Calculated properties

With r²SCAN, we obtain for B8 barium oxide (-1% equibiaxial strain in (10-10)) (remark: doubtful: two programs disagree under PBEsol) a hole mass (harmonic mean over directions) of 0.879 m_e.
Calculations on C2Cl4N3P (space group Cmcm, no. 63) (+0.5% equibiaxial strain in (001)) with rVV10 yield a hole mass (harmonic mean over directions) of 1.747 m_e, an energy relative to the unstrained cell of 0.123 meV/atom and a mean in-plane stress, positive in tension of 0.203 GPa.
With GGA-PBEsol, we obtain for Cu4ScInAl2S4Se4 (space group C2) (+2% biaxial strain in the (100) plane) a hole mass (harmonic mean over directions) of 0.969 m_e, an energy relative to the unstrained cell of 5.453 meV/atom and a mean in-plane stress, positive in tension of 2.179 GPa.
Calculations on H4Hg2N2BrCl (space group Pmm2, no. 25) (+1.2% equibiaxial strain in (001)) with LAK yield a hole mass (harmonic mean over directions) of 0.902 m_e.
Calculations on LiTaSe3 (space group R3c, no. 161) with r²SCAN yield a hole mass (harmonic mean over directions) of 0.557 m_e.
With r2SCAN+D3(BJ), we obtain for Sr2TeBr2 (space group R-3m, no. 166) a hole mass (harmonic mean over directions) of 0.746 m_e, a shear modulus (Hill average) of 9.62 GPa, a Young's modulus (Hill average) of 24.62 GPa, an elastic constant C11 of 45.42 GPa and an elastic constant C12 of 13.13 GPa.
Calculations on monoclinic silver carbonate (uniaxial strain ε = -1.5% along [100]) with r²SCAN (remark: doubtful) yield a hole mass (harmonic mean over directions) of 1.138 m_e.
Calculations on ordered Mg2SI1.5Br0.5 (space group Cm, no. 8) with EV93 yield a hole mass (harmonic mean over directions) of 0.599 m_e.